gas-phase protolysis Cu(Me-amd) + HCl → CuCl + HMe-amd, HMe-amd: N,N'-dimethylacetamidine, Me-amd: N,N'-dimethylacetamidinate; r²SCAN-D4//ωB97X-D3(BJ) (remark: the same calculation in ωB97M-V missed its lab check on transition metals' reaction enthalpies); heat of reaction ΔH at 298 K: -68.0 kJ/mol
gas-phase dissociative electron attachment e⁻ + AlCl2(Me-amd) → AlCl(Me-amd)⁻ + Cl, Me-amd: N,N'-dimethylacetamidinato; B2GP-PLYP-D3(BJ)//ωB97X-D3(BJ) (remark: not checked against measurements); thermochemical reaction threshold ΔE(0 K): 4.53 eV
cubic CoSi₂ (cobalt disilicide) (space group Fm3̄m, No. 225), free-standing (111) slab, 0.61 nm thick,, atomic layers: 6, termination: Si on Co (both surfaces), as-cut outer layer spacing: 0.77 Å, adsorbate: H (ordered, top surface), coverage: 8.2 atoms/nm², temperature: 300 K, current direction: [12̄1]; r2SCAN (remark: not checked against measurements); ballistic Landauer conductance per unit width at μ − EF = -0.2 eV: 5.69 G₀/nm; ballistic Landauer conductance per unit width at μ − EF = -0.1 eV: 5.01 G₀/nm; ballistic Landauer conductance per unit width at μ − EF = +0.1 eV: 3.68 G₀/nm; ballistic Landauer conductance per unit width at μ − EF = +0.2 eV: 3.75 G₀/nm
non-crystalline InGaZnO₄ formed by cooling at 270 kelvin per picosecond, O atom (bonded to 1 In and 3 Zn; 3.04 Å from the defect) at interstitial H (charge +1; as a hydroxyl; nearest metals Ga at 2.4 Å, Zn at 2.4 Å, Zn at 2.6 Å, Zn at 2.9 Å and Zn at 3.2 Å); r2SCAN (remark: not checked against measurements; a learned potential made the glass; without the cell's charged background, about 0.2 eV higher per unit of positive charge; with the core hole its sign may differ); O 1s binding energy shift in the initial-state approximation, relative to the O mean in the pristine film: 0.11 eV; O 1s binding energy shift in the initial-state approximation, relative to the same atom without the defect: 0.03 eV
the reaction Ni(tmeda)(C2H5)Cl* → Ni(tmeda)(C2H4)Cl* + H* on Al/Ni-terminated NiAl(110), tmeda: tetramethylethylenediamine; rev-vdW-DF2 (remark: this method missed its lab check); ETS − EIS, with the adsorbed reactant as initial state: 1.40 eV
zincblende GeSi, La dopant on a Ge site, chemically ordered cell, net defect charge -1, La relaxes to a quasi-interstitial position next to its vacated site, carrier scattering of phonons omitted; HSE06 (partly with r²SCAN force constants) + T-matrix and Boltzmann transport (remark: the same calculation in r2SCAN missed its lab check on dopants that give free carriers; from a small supercell, whose images affect the defect strongly; the real, disordered material conducts heat much less well; rough, as an atom is too loosely held to be harmonic); concentration of defects at which the phonon thermal conductivity at 300 K falls by 10%: 5.1e+17 per cm³; concentration of defects at which the phonon thermal conductivity at 300 K falls by 50%: 8.9e+18 per cm³
single Ir atom on freestanding pristine monolayer 1H-MoTe₂; rev-vdW-DF2 on r²SCAN+rVV10 geometries (remark: not checked against measurements; a trap on the path costs more to leave); through-sheet diffusion barrier from where the atom lands: 0.29 eV
H adatom on Mo(110) precovered with 1.8 CH₂CHCHCH₂ per nm², slab area 1.12 × 10⁻¹⁴ cm² per cell; rev-vdW-DF2; adsorbate net charge from Bader charge analysis: -0.46 e; change in work function due to adsorption: 0.03 eV; wavenumber of the stiffest harmonic adsorbate mode: 1230 cm^-1